Computed values

Cl at the Σ5 symmetric tilt grain boundary with [001] tilt axis and (210) GB plane in bcc W, areal solute density 1/0.90 nm⁻²; r2SCAN (remark: not checked against measurements; the fracture surfaces are metastable); solute segregation energy at the as-cleaved fracture surface, no redistribution to more stable sites, relative to a substitutional site in bulk W (negative means attraction to the surface) -7.80 eV
(101) face of alpha-cristobalite SiO2 carrying 4.9 hydroxyls per square nanometre as single silanols, C atom (bonded to H, 2 C and Al; one of 3 alike) of intact adsorbed Al(iPr)3, coverage 0.61 × 10¹⁴ cm⁻²; HSE06 ΔSCF on r2SCAN+rVV10 geometries (remark: its lab check passed, but had no case like this); binding energy Eb of the carbon 1s level with respect to the vacuum level of the surface without adsorbates (calibrated to one measured line) 288.51 eV
bare amorphous InGaZnO4, band of the symmetric Zn-O stretch of O bonded to Al and two Zn (one mode per cell) at the reacting site after the step AlMe2* → AlMe* + Me* (earlier: AlMe3 monomer dissociates at its bond to Me), 1.2 nm² cell; rev-vdW-DF2 (remark: one small patch, and a learned potential made the glass; the product may have lower forms); mean length of the bonds involved in the stretch 1.944 angstrom
amorphous In-Zn oxide (In:Zn = 2:1), O atom (bonded to 2 In and 1 Zn; to 3 In and 1 Zn without the defect; 2.62 Å from the defect) at interstitial H (charge -1; as a hydroxyl; nearest metals In at 2.4 Å, In at 2.6 Å, Zn at 2.7 Å, Zn at 2.7 Å and In at 2.8 Å); r2SCAN (remark: not checked against measurements; a learned potential made the glass; it may ionize in a larger cell; metals trap two of the electrons, and in HSE06 such forms are almost never as stable as charge +1; without the cell's charged background, about 0.2 eV higher per unit of positive charge; with the core hole its sign may differ); initial-state chemical shift of the O 1s binding energy from its mean in the defect-free film -0.60 eV; defect-induced initial-state shift in the O 1s binding energy of the same atom -0.40 eV
4H-SiC, F_i–Cl_C center, 4H polytype, charge +1, spin 1/2, on the hexagonal site of C, about C1 symmetry, nucleus: Si with 4 C at 1.87 to 1.90 Å, 3.15 Å from the atom with the most spin; r2SCAN on HSE06 geometries (remark: the isotropic part lacks core polarization); A_iso(²⁹Si) -25.0 MHz; b(²⁹Si) (A∥ = a + 2b) -1.32 MHz
zinc-blende GaAs (F-43m), Bi on Ga's site, charge 0; r2SCAN (remark: such values missed their lab check, which had only other elements; one k-point can split like atoms by about 0.3 eV); mean initial-state Ga 2p binding energy shift of 11 atoms at 4.1 Å from the defect centre, relative to the pristine crystal -0.02 eV
Al(CH3)2Cl adsorbed on the CH3-precovered (7.8 nm⁻²), Al/Ir-terminated IrAl(110) surface, surface cell area 1.02 nm²; rev-vdW-DF2 (remark: this method missed its lab check on clean surfaces; it binds differently on the clean surface); ΔΔE_ads vs. clean surface (positive = weaker binding) 1.34 eV
monoclinic HfO2 (P21/c), Nb_Hf–Lu_Hf center, defect charge of 0; r2SCAN; Bader charge on a single O atom at 0.6 Å from the defect centre -1.21 e; avg. Bader charge (2 O sites, 2.4 Å from defect center) -1.31 e; Bader charge on a single O atom at 2.5 Å from the defect centre -1.31 e; Bader charge on a single O atom at 2.8 Å from the defect centre -1.23 e; avg. Bader charge (2 O sites, 2.9 Å from defect center) -1.35 e; Bader charge on a single O atom at 3.0 Å from the defect centre -1.26 e
reaction IrCp(CO)2* → IrCp(CO)* + CO* on Ir(111) precovered with 1.9 (Cp) per nm², surface cell area 1.61 nm²; rev-vdW-DF2 (remark: this method missed its lab check on clean surfaces' barriers; the layer has a lower arrangement that the search missed); TS energy vs. gas-phase reactant -2.96 eV; ΔΔE_TS (covered − clean, each vs. gas phase) 0.27 eV
a 3-atom Sn cluster on a free monolayer of MoS2, with one top S in 16 missing, lowest flat-lying form; r2SCAN+rVV10 (remark: the flat form isn't level); smallest Sn-Sn separation within the cluster 2.94 angstrom; nearest-neighbor distance to a surface S atom 2.60 angstrom; net Bader charge of the cluster 0.86 e; ms of the cluster (Hirshfeld, net) 0.0 μB; E_adh (vs. isolated cluster at its as-adsorbed geometry, positive if bound) 3.30 eV
GaP, Si_Ga–O_P center, charge +1, spin 1/2, about Cs symmetry, nucleus: Ga with 4 P at 2.36 to 2.38 Å, 3.8 Å from the atom with the most spin, mean of 2 alike; PBEsol on HSE06 geometries (remark: this charge is never the stable one; the isotropic part lacks core polarization); ⁶⁹Ga isotropic hyperfine coupling 44.8 MHz; b(⁶⁹Ga) (axial hf term, A∥ = a + 2b) 2.66 MHz
bare TiC(100) surface, ordered monolayer of the phosphonic acid C12H27O3P (R-PO(OH)2 → RPO3H* + ½ H2, R = dodecyl), coverage 3.57 molecules nm⁻², 1 per surface cell; r2SCAN+rVV10 on rev-vdW-DF2 geometries (remark: this kind of calculation missed its lab check; such changes were mostly too negative); Φ_coated − Φ_uncoated -0.12 eV
Al3Sc (Pm-3m), Br interstitial migration, resting state: Br_Al + kicked-out Al; r2SCAN (remark: not checked against measurements; the small cell strains the saddle, raising its energy); 3D migration energy barrier Em without zero-point correction 1.51 eV; activation barrier for 3D migration including zero-point vibrational energy 1.52 eV
CH3CHCHC(ads) → CH2CHCHC(ads) + H(ads) on HfSi(210) (Si termination, b < c < a setting); rev-vdW-DF2; d(C–H) at the transition state for the bond being cleaved 1.72 angstrom; magnitude of the imaginary vibrational wavenumber at the saddle point, slab kept rigid 687 cm-1; Q_ads^TS (Bader, net) -1.97 e; E_ZPE(TS) − E_ZPE(IS) -0.14 eV
acid ionization [Au(C2HO4)(H2O)](aq) ⇌ H⁺(aq) + [Au(C2O4)(H2O)]⁻(aq), ligand, in any protonation state: oxalate; ωB97M-V/C-PCM//B3LYP-D4 with no outer waters and a literature proton hydration energy (remark: the same calculation in ωB97M-V/SMD missed its lab check); pKa value at 25 °C 4.8
Al0.25Ga0.75N/Si3N4 heterostructure formed on the polar surfaces of Al0.25Ga0.75N, N atom (bonded to 1 N at 1.51 Å and 2 Si at 1.80 to 1.90 Å; 3.1 Å from the defect's centre; 2.2 Å into the amorphous Si3N4 from the interface at the N face (000-1) of Al0.25Ga0.75N) at an N dangling bond (backed by two Ga and one Al) (charge +1; 0.6 Å into the Al0.25Ga0.75N from the interface at the N face (000-1) of Al0.25Ga0.75N) in a stack; r2SCAN ΔSCF on HSE06 geometries (remark: atoms' shifts narrowly missed their lab check; one small model of the interface; the defect has rebonded away from its first site); N 1s CLS vs. the same atom with the defect absent 3.14 eV